First-principles data

LiHgNpCl6 [P312] | r2SCAN+rVV10 | E(VB) − E(VB−1) in the spin channel of the valence-band maximum: 0.08 eV
KNaLiI3 [P21/m] | r2SCAN+rVV10 | electron occupation of the 3p subshell per potassium atom: 6.0 | occupied K 3p band center relative to the valence band maximum: -12.69 eV | electron occupation of the 5p subshell per iodine atom: 5.7 | occupied I 5p band center relative to the valence band maximum: -1.03 eV